Simulation summary

| Compound | System | Functional | Remark | Result |
|---|---|---|---|---|
| Ruddlesden-Popper Sr5Ti4O13 with 2 La for Sr and 2 Na for Sr in 2 formula units | lowest arrangement found, stress-free, space group P1, the ideal Ruddlesden-Popper cell's axes a ≤ b | DFT (LDA) | the same calculation in r2SCAN+rVV10 missed its lab check; the cell is polar, so this may be a frozen ferroelectric's response | soft-mode frequency (E ∥ a) 116 cm^-1; b-axis soft-mode frequency 139 cm^-1; soft-mode frequency (E ∥ c) 191 cm^-1; a-axis soft-mode contribution normalized to the a-axis ionic dielectric constant 0.10; fractional soft-mode contribution to ε_ion along b 0.20; soft-mode fraction of the ionic dielectric tensor component ε_ion,cc 0.15 |
| perovskite BaTiO3 with 4 K for Ba and 4 Nb for Ti per 8 formula units | one quasi-random cell, stress-free, space group Cc, pseudocubic axes a ≤ b ≤ c | DFT-PBEsol | the same calculation in r2SCAN+rVV10 missed its lab check; the cell is polar, so this may be a frozen ferroelectric's response | soft-mode frequency (E ∥ a) 63 cm^-1; b-axis soft-mode frequency 63 cm^-1; soft-mode frequency (E ∥ c) 63 cm^-1; a-axis soft-mode contribution normalized to the a-axis ionic dielectric constant 0.12; fractional soft-mode contribution to ε_ion along b 0.22; soft-mode fraction of the ionic dielectric tensor component ε_ion,cc 0.22 |
| (110)-oriented CaTiO3/CaZrO3 perovskite superlattice | 1 and 1 cation planes in turn, stress-free, space group P21/c, pseudocubic axes a ≤ b | DFT (LDA) | the same calculation in r2SCAN+rVV10 missed its lab check | soft-mode frequency (E ∥ a) 205 cm^-1; b-axis soft-mode frequency 205 cm^-1; soft-mode frequency (E ∥ c) 129 cm^-1; a-axis soft-mode contribution normalized to the a-axis ionic dielectric constant 0.11; fractional soft-mode contribution to ε_ion along b 0.40; soft-mode fraction of the ionic dielectric tensor component ε_ion,cc 0.19 |
| rocksalt MgO/BeO (001) superlattice | 5 and 1 cation planes in turn, stress-free, space group Pmc21, pseudocubic axes a ≤ b | DFT (LDA) | the same calculation in r2SCAN+rVV10 missed its lab check; functionals give different space groups | soft-mode frequency (E ∥ a) 297 cm^-1; a-axis soft-mode contribution normalized to the a-axis ionic dielectric constant 0.10 |